{"formula": "Hf3BeN", "sg": "Cmcm", "xc": "r2SCAN, from the Fermi surface", "mean plasma frequency [eV]": 3.75}